* third TS of aqueous Si–N bond scission by H2SO4 in Si(NHSiH3)3-NH2 (a molecular model of silicon nitride), 3 further explicit waters, etchant at 1 mol/L, its parts already together, associative path; at this point: Si-N breaks: B3LYP-D4/C-PCM distance between the central Si and the leaving N 3.114 angstrom, imaginary frequency magnitude 59 cm-1
* fifth intermediate in the aqueous cleavage of the Si-N bond of Si(NH2)2(OH)-NHSiH3 (a cluster model of silicon nitride) by HF2⁻ with NH4⁺, 3 further explicit waters, etchant at 1 mol/L, its parts already together, associative path; at this point: adduct: B3LYP-D4/C-PCM distance between the central Si and the leaving N 1.996 angstrom
* the second transition state in the aqueous cleavage of the Si-N bond of Si(OH)-NH at a corner of the cage Si4(NH)6, whose other corners bear H (a cluster model of silicon nitride) by F⁻, 3 further explicit waters, etchant at 1 mol/L, associative path; at this point: H transfer: B3LYP-D4/C-PCM distance between the central Si and the leaving N 1.943 angstrom, imaginary frequency magnitude 862 cm-1
* the first transition state in the aqueous cleavage of the Si-N bond of Si(OSi(OH)3)(OH)2-NHSiH3 (a cluster model of nitride with silica on it) by water, 3 further explicit waters, in pure water, associative path; at this point: Si-O forms: B3LYP-D4/C-PCM distance between the central Si and the leaving N 1.863 angstrom, imaginary frequency magnitude 140 cm-1, length of the forming Si–O bond 2.362 angstrom, angle of the bond being formed to the leaving-group bond 177 °
* intermediate 1 for Si-N cleavage of SiF3-N(SiH3)2 (Si3N4 cluster model) by H3PO4 in aqueous solution, 3 further explicit waters, etchant at 1 mol/L, associative path; at this point: adduct: B3LYP-D4/C-PCM distance between the central Si and the leaving N 1.728 angstrom, d(Si–O) of the new bond 1.696 angstrom, entering group–reaction centre–leaving group bond angle 122 °
* first transition state in the aqueous cleavage of the Si-N bond of Si(NH2)3-N(SiH3)2 (a cluster model of silicon nitride) by HF with H3O⁺, 3 further explicit waters, etchant at 1 mol/L, its parts already together, associative path; at this point: Si-O forms: B3LYP-D4/C-PCM distance between the central Si and the leaving N 1.689 angstrom, imaginary frequency magnitude 40 cm-1, length of the forming Si–O bond 3.158 angstrom, angle of the bond being formed to the leaving-group bond 85 °
* first TS of Si-N bond scission by H3PO4 in aqueous solution (Si(OH)3-N(SiH3)2 cluster model of silicon nitride), 3 further explicit waters, etchant at 1 mol/L, associative path; at this point: Si-O forms: B3LYP-D4/C-PCM distance between the central Si and the leaving N 1.876 angstrom, imaginary frequency magnitude 106 cm-1, length of the forming Si–O bond 2.432 angstrom, angle of the bond being formed to the leaving-group bond 175 °
* sixth transition state in the aqueous cleavage of the Si-N bond of Si(NH2)2F-NHSiH3 (a cluster model of silicon nitride) by HF, 3 further explicit waters, etchant at 1 mol/L, associative path; at this point: Si-N breaks: B3LYP-D4/C-PCM distance between the central Si and the leaving N 2.694 angstrom, imaginary frequency magnitude 87 cm-1
* product complex of the gas-phase ligand exchange Ta((CH3)3CN)(N(CH3)2)3 + Si2H6 → TaH((CH3)3CN)(N(CH3)2)2 + CH3N(CH3)SiH2SiH3, singlet: ωB97X-D3(BJ) Si-N bond distance (bond that forms during the reaction) 1.80 angstrom, silicon-nitrogen bond order from Mayer analysis for the bond that the reaction forms 0.88
* the third intermediate in the aqueous cleavage of the Si-N bond of Si(OH)3-NH2 (a cluster model of silicon nitride) by OH⁻, 4 further explicit waters, etchant at 1 mol/L, associative path; at this point: adduct: B3LYP-D4/C-PCM distance between the central Si and the leaving N 2.062 angstrom
* the first intermediate in the aqueous cleavage of the Si-N bond of SiF3-NH2 (a cluster model of silicon nitride) by water (helped by H3PO4), 3 further explicit waters, etchant at 1 mol/L, associative path; at this point: adduct: B3LYP-D4/C-PCM distance between the central Si and the leaving N 1.737 angstrom, d(Si–O) of the new bond 1.730 angstrom, entering group–reaction centre–leaving group bond angle 119 °
* the reactant complex of the gas-phase reaction Si(CH3)2(N(CH3)2)2 + Si(OH)(CH3)(OSiH3)2 → Si(CH3)(OSiH3)2(OSi(CH3)2(N(CH3)2)) + HN(CH3)2, singlet; second reactant: a molecular model of a silanol beside a methyl; surface modeled: a low-k organosilicate: ωB97X-D3(BJ) silicon–nitrogen distance for the bond that the reaction cleaves 1.77 angstrom, Si-N Mayer bond order (bond broken by the reaction) 0.92, hydrogen–oxygen distance for the bond that the reaction cleaves 1.00 angstrom, H-O Mayer bond order (bond broken by the reaction) 0.83, Si-O bond distance (bond that forms during the reaction) 3.56 angstrom, silicon-oxygen bond order from Mayer analysis for the bond that the reaction forms 0.04
* first transition state in the aqueous cleavage of the Si-N bond of Si(OH)3-N(SiH3)2 (a cluster model of silicon nitride) by HF with H3PO4, 3 further explicit waters, etchant at 1 mol/L, its parts already together, associative path; at this point: Si-F forms: B3LYP-D4/C-PCM distance between the central Si and the leaving N 1.762 angstrom, imaginary frequency magnitude 144 cm-1, length of the forming Si–F bond 2.115 angstrom, angle of the bond being formed to the leaving-group bond 177 °
* first intermediate in the aqueous cleavage of the Si-N bond of Si(NH2)2-NH in the ring Si(NH2)2NH(SiH2NH)2 (a cluster model of silicon nitride) by HF2⁻, 3 further explicit waters, etchant at 1 mol/L, associative path; at this point: adduct: B3LYP-D4/C-PCM distance between the central Si and the leaving N 1.753 angstrom, d(Si–F) of the new bond 1.728 angstrom, entering group–reaction centre–leaving group bond angle 92 °
* fifth transition state in the aqueous cleavage of the Si-N bond of SiF3-NHSiH3 (a cluster model of silicon nitride) by water (helped by H3PO4), 3 further explicit waters, etchant at 1 mol/L, associative path; at this point: Si-O breaks: B3LYP-D4/C-PCM distance between the central Si and the leaving N 1.883 angstrom, imaginary frequency magnitude 47 cm-1
* second TS along the Si-N cleavage path for the reaction of NH3 with the silicon nitride model cluster Si(OH)3-N(SiH3)2 (solvent: water), 3 further explicit waters, etchant at 1 mol/L, associative path; at this point: Si-N breaks: B3LYP-D4/C-PCM distance between the central Si and the leaving N 2.284 angstrom, imaginary frequency magnitude 134 cm-1
* the first transition state in the aqueous cleavage of the Si-N bond of Si(NH2)2F-NHSiH3 (a cluster model of silicon nitride) by acid hydrolysis with H3O⁺, 4 further explicit waters, etchant at 1 mol/L, associative path; at this point: Si-O forms: B3LYP-D4/C-PCM distance between the central Si and the leaving N 1.693 angstrom, imaginary frequency magnitude 55 cm-1, length of the forming Si–O bond 2.703 angstrom, angle of the bond being formed to the leaving-group bond 84 °
* reactant complex of the gas-phase reaction Si(CH3)3(NHSi(CH3)3) + Si(NH2)4 → Si(CH3)3(NH2) + Si(CH3)3(NHSi(NH2)3), singlet; second reactant: a molecular model of an amino group; surface modeled: silicon nitride: ωB97X-D3(BJ) Si-N distance (shorter bond that the reaction breaks) 1.72 Å, Si-N Mayer bond order (shorter bond that the reaction breaks) 1.21, Si-N distance (longer bond that the reaction breaks) 1.73 Å, Si-N Mayer bond order (longer bond that the reaction breaks) 1.05, internuclear distance R(Si–N) for the shorter bond formed on going from reactants to products 3.85 angstrom, Mayer bond order (MBO) of the shorter Si–N bond made in the reaction 0.00
* the third transition state in the aqueous cleavage of the Si-N bond of Si(NH2)2F-NHSiH3 (a cluster model of silicon nitride) by H3PO4, 3 further explicit waters, etchant at 1 mol/L, associative path; at this point: Si-O forms: B3LYP-D4/C-PCM distance between the central Si and the leaving N 1.721 angstrom, imaginary frequency magnitude 64 cm-1, length of the forming Si–O bond 2.554 angstrom, angle of the bond being formed to the leaving-group bond 178 °
* Si(NH2)3-NHSi(OH)3(aq), before any attack on the bond shown by the dash: B3LYP-D4/C-PCM distance between the central Si and the leaving N 1.739 angstrom
* first transition state in the aqueous cleavage of the Si-N bond of Si(OH)-NH at a corner of the cage Si4(NH)6, whose other corners bear H (a cluster model of silicon nitride) by water (helped by H3PO4), 3 further explicit waters, etchant at 1 mol/L, associative path; at this point: Si-O forms: B3LYP-D4/C-PCM distance between the central Si and the leaving N 1.734 angstrom, imaginary frequency magnitude 86 cm-1, length of the forming Si–O bond 2.559 angstrom, angle of the bond being formed to the leaving-group bond 87 °
* fifth transition state in the aqueous cleavage of the Si-N bond of Si(NH2)F2-NHSiH3 (a cluster model of silicon nitride) by water, 3 further explicit waters, in pure water, associative path; at this point: 2 H transfers: B3LYP-D4/C-PCM distance between the central Si and the leaving N 1.876 angstrom, imaginary frequency magnitude 1184 cm-1
* gas-phase reaction Si(CH3)3(N(CH3)2) + Si(NH2)4 → Si(CH3)3(NH2) + Si(NH2)3(N(CH3)2), second reactant: a molecular model of an amino group; surface modeled: silicon nitride: ωB97X-D3(BJ) Si-N bond length in the first product (bond formed by the reaction) 1.73 angstrom, Mayer bond order of the new Si-N bond in the first product 1.15, Hirshfeld charge q(Si) in the first product 0.41 e, new Si–N bond length in the second product 1.72 angstrom, Mayer bond order (MBO) of the newly formed Si–N bond in the second product 1.11, Hirshfeld charge of the silicon atom in the second product 0.47 e
* the seventh transition state in the aqueous cleavage of the Si-N bond of Si(NH2)F2-NH2 (a cluster model of silicon nitride) by F⁻, 3 further explicit waters, etchant at 1 mol/L, associative path; at this point: Si-N breaks: B3LYP-D4/C-PCM distance between the central Si and the leaving N 2.718 angstrom, imaginary frequency magnitude 120 cm-1
* second intermediate in the aqueous cleavage of the Si-N bond of Si(NH2)2F-NHSiH3 (a cluster model of silicon nitride) by HF with H3PO4, 3 further explicit waters, etchant at 1 mol/L, its parts already together, associative path; at this point: adduct: B3LYP-D4/C-PCM distance between the central Si and the leaving N 1.699 angstrom
* third intermediate in the aqueous cleavage of the Si-N bond of Si(NH2)3-NHSi(CH3)3 (a cluster model of SiCN) by acid hydrolysis with H3O⁺, 3 further explicit waters, etchant at 1 mol/L, associative path; at this point: adduct: B3LYP-D4/C-PCM distance between the central Si and the leaving N 1.754 angstrom, d(Si–O) of the new bond 1.657 angstrom, entering group–reaction centre–leaving group bond angle 114 °
* the fifth intermediate in the aqueous cleavage of the Si-N bond of SiF3-NHSiH3 (a cluster model of silicon nitride) by water (helped by H2SO4), 3 further explicit waters, etchant at 1 mol/L, its parts already together, associative path; at this point: adduct: B3LYP-D4/C-PCM distance between the central Si and the leaving N 1.938 angstrom, d(Si–O) of the new bond 1.650 angstrom, entering group–reaction centre–leaving group bond angle 88 °
* gaseous Si(NEtMe)(OMe)2, name: (ethylmethylamido)dimethoxosilicon: ωB97X-D3(BJ) Si–N distance 1.715 angstrom, center-to-ligand Si-O separation 1.656 angstrom, N-Si-O bond angle (min.) 104 °, largest N–Si–O bond angle 110 °, ∠O–Si–O 112 °
* intermediate in the aqueous cleavage of the Si-N bond of Si(OPO(OH)2)(OH)2-NHSiH3 (a cluster model of nitride in phosphoric acid) by HF, 3 further explicit waters, etchant at 1 mol/L, associative path; at this point: adduct: B3LYP-D4/C-PCM distance between the central Si and the leaving N 1.947 angstrom, d(Si–F) of the new bond 1.722 angstrom, entering group–reaction centre–leaving group bond angle 178 °
* third intermediate in the aqueous cleavage of the Si-N bond of Si(NH2)2(OH)-NHSiH3 (a cluster model of silicon nitride) by H2O2 (keeping its O-O bond), 3 further explicit waters, etchant at 1 mol/L, associative path; at this point: adduct: B3LYP-D4/C-PCM distance between the central Si and the leaving N 1.987 angstrom
* the second intermediate in the aqueous cleavage of the Si-N bond of Si(OH)3-NHSiH3 (a cluster model of silicon nitride) by NH2O⁻, 3 further explicit waters, etchant at 1 mol/L, associative path; at this point: adduct: B3LYP-D4/C-PCM distance between the central Si and the leaving N 2.035 angstrom
* intermediate 1 for Si-N cleavage of Si(NHSiH3)3-NH2 (Si3N4 cluster model) by H3PO4 in aqueous solution, 3 further explicit waters, etchant at 1 mol/L, associative path; at this point: adduct: B3LYP-D4/C-PCM distance between the central Si and the leaving N 2.035 angstrom, d(Si–O) of the new bond 1.822 angstrom, entering group–reaction centre–leaving group bond angle 175 °